{"formula": "ordered Ga₀.₇₅Al₀.₂₅Sb", "sg": "P4̄3m", "xc": "G0W0 from r2SCAN (with r2SCAN's spin-orbit coupling added)", "calculated least direct gap by G0W0 with spin-orbit coupling [eV]": 0.91, "calculated excess of the least direct gap over the band gap by G0W0 with spin-orbit coupling [eV]": 0.00}
{"formula": "ordered MgSiAs₀.₅P₁.₅", "sg": "C2", "xc": "G0W0 from r2SCAN (with r2SCAN's spin-orbit coupling added)", "calculated least direct gap by G0W0 with spin-orbit coupling [eV]": 2.27, "calculated excess of the least direct gap over the band gap by G0W0 with spin-orbit coupling [eV]": 0.00}
{"formula": "zircon-type LuVO4", "sg": "I41/amd", "xc": "G0W0 from r2SCAN (with r2SCAN's spin-orbit coupling added)", "calculated least direct gap by G0W0 with spin-orbit coupling [eV]": 5.28, "calculated excess of the least direct gap over the band gap by G0W0 with spin-orbit coupling [eV]": 0.00}
{"formula": "Sr₃SnN₃", "sg": "R3̄", "xc": "G0W0 from r2SCAN (with r2SCAN's spin-orbit coupling added)", "calculated least direct gap by G0W0 with spin-orbit coupling [eV]": 1.61, "calculated excess of the least direct gap over the band gap by G0W0 with spin-orbit coupling [eV]": 0.41}
{"formula": "Aurivillius-phase BaBi₂Ta₂O₉", "sg": "I4/mmm", "xc": "G0W0 from r2SCAN (with r2SCAN's spin-orbit coupling added)", "calculated least direct gap by G0W0 with spin-orbit coupling [eV]": 3.46, "calculated excess of the least direct gap over the band gap by G0W0 with spin-orbit coupling [eV]": 0.31}
{"formula": "BaIn4Te7", "sg": "Pmn21", "xc": "G0W0 from r2SCAN (with r2SCAN's spin-orbit coupling added)", "calculated least direct gap by G0W0 with spin-orbit coupling [eV]": 1.74, "calculated excess of the least direct gap over the band gap by G0W0 with spin-orbit coupling [eV]": 0.00}
{"formula": "Ag₂HgSiSe₂S₂", "sg": "C2", "xc": "G0W0 from r2SCAN (with r2SCAN's spin-orbit coupling added)", "calculated least direct gap by G0W0 with spin-orbit coupling [eV]": 1.45, "calculated excess of the least direct gap over the band gap by G0W0 with spin-orbit coupling [eV]": 0.14}
{"formula": "CaO", "sg": "Pm-3m", "xc": "G0W0 from r2SCAN", "calculated least direct gap by G0W0 with spin-orbit coupling [eV]": 5.82, "calculated excess of the least direct gap over the band gap by G0W0 with spin-orbit coupling [eV]": 0.35}
{"formula": "BaSrZrSnO₆", "sg": "F4̄3m", "xc": "G0W0 from r2SCAN (with r2SCAN's spin-orbit coupling added)", "calculated least direct gap by G0W0 with spin-orbit coupling [eV]": 6.52, "calculated excess of the least direct gap over the band gap by G0W0 with spin-orbit coupling [eV]": 0.00}
{"formula": "GeSe₂", "sg": "I4̄2d", "xc": "G0W0 from r2SCAN (with r2SCAN's spin-orbit coupling added)", "calculated least direct gap by G0W0 with spin-orbit coupling [eV]": 3.06, "calculated excess of the least direct gap over the band gap by G0W0 with spin-orbit coupling [eV]": 0.05}
{"formula": "Rb₂BaPt₂(CN)₈", "sg": "P4/mmm", "xc": "G0W0 from r2SCAN (with r2SCAN's spin-orbit coupling added)", "calculated least direct gap by G0W0 with spin-orbit coupling [eV]": 3.70, "calculated excess of the least direct gap over the band gap by G0W0 with spin-orbit coupling [eV]": 0.00}
{"formula": "mullite-type Bi₂Ga₂Al₂O₉", "xc": "G0W0 from r2SCAN (with r2SCAN's spin-orbit coupling added)", "calculated least direct gap by G0W0 with spin-orbit coupling [eV]": 4.71, "calculated excess of the least direct gap over the band gap by G0W0 with spin-orbit coupling [eV]": 0.00}
{"formula": "LiPN₂", "sg": "I4̄2d", "xc": "G0W0 from r2SCAN", "calculated least direct gap by G0W0 with spin-orbit coupling [eV]": 6.88, "calculated excess of the least direct gap over the band gap by G0W0 with spin-orbit coupling [eV]": 0.93}
{"formula": "Mg₆Se₅S", "sg": "C2/m", "xc": "G0W0 from r2SCAN (with r2SCAN's spin-orbit coupling added)", "calculated least direct gap by G0W0 with spin-orbit coupling [eV]": 3.80, "calculated excess of the least direct gap over the band gap by G0W0 with spin-orbit coupling [eV]": 0.27}
{"formula": "ordered GaSb₀.₇₅P₀.₂₅", "sg": "I4̄2m", "xc": "G0W0 from r2SCAN (with r2SCAN's spin-orbit coupling added)", "calculated least direct gap by G0W0 with spin-orbit coupling [eV]": 0.96, "calculated excess of the least direct gap over the band gap by G0W0 with spin-orbit coupling [eV]": 0.00}
{"formula": "ordered ZnSiAs₁.₅P₀.₅", "sg": "C2", "xc": "G0W0 from r2SCAN (with r2SCAN's spin-orbit coupling added)", "calculated least direct gap by G0W0 with spin-orbit coupling [eV]": 1.89, "calculated excess of the least direct gap over the band gap by G0W0 with spin-orbit coupling [eV]": 0.00}
{"formula": "β-NbON", "xc": "G0W0 from r2SCAN (with r2SCAN's spin-orbit coupling added)", "calculated least direct gap by G0W0 with spin-orbit coupling [eV]": 2.66, "calculated excess of the least direct gap over the band gap by G0W0 with spin-orbit coupling [eV]": 0.17}
{"formula": "orthorhombic MgGeN₂", "sg": "Pna2₁", "xc": "G0W0 from r2SCAN (with r2SCAN's spin-orbit coupling added)", "calculated least direct gap by G0W0 with spin-orbit coupling [eV]": 4.63, "calculated excess of the least direct gap over the band gap by G0W0 with spin-orbit coupling [eV]": 0.00}
{"formula": "Ca₃SnN₃", "sg": "R3̄", "xc": "G0W0 from r2SCAN (with r2SCAN's spin-orbit coupling added)", "calculated least direct gap by G0W0 with spin-orbit coupling [eV]": 2.34, "calculated excess of the least direct gap over the band gap by G0W0 with spin-orbit coupling [eV]": 0.37}
{"formula": "In₅Se₅Br", "sg": "Pmn2₁", "xc": "G0W0 from r2SCAN (with r2SCAN's spin-orbit coupling added)", "calculated least direct gap by G0W0 with spin-orbit coupling [eV]": 1.51, "calculated excess of the least direct gap over the band gap by G0W0 with spin-orbit coupling [eV]": 0.10}
{"formula": "ordered BeTe₀.₅Se₀.₅", "sg": "P4̄m2", "xc": "G0W0 from r2SCAN (with r2SCAN's spin-orbit coupling added)", "calculated least direct gap by G0W0 with spin-orbit coupling [eV]": 3.01, "calculated excess of the least direct gap over the band gap by G0W0 with spin-orbit coupling [eV]": 0.00}
{"formula": "Ba₂SiSe₄", "sg": "P2₁/m", "xc": "G0W0 from r2SCAN (with r2SCAN's spin-orbit coupling added)", "calculated least direct gap by G0W0 with spin-orbit coupling [eV]": 3.96, "calculated excess of the least direct gap over the band gap by G0W0 with spin-orbit coupling [eV]": 0.00}
{"formula": "Na3Mg2SbS6", "sg": "C2/m", "xc": "G0W0 from r2SCAN (with r2SCAN's spin-orbit coupling added)", "calculated least direct gap by G0W0 with spin-orbit coupling [eV]": 2.62, "calculated excess of the least direct gap over the band gap by G0W0 with spin-orbit coupling [eV]": 0.04}
{"formula": "CsLaZnTe₃", "sg": "Cmcm", "xc": "G0W0 from r2SCAN (with r2SCAN's spin-orbit coupling added)", "calculated least direct gap by G0W0 with spin-orbit coupling [eV]": 2.51, "calculated excess of the least direct gap over the band gap by G0W0 with spin-orbit coupling [eV]": 0.00}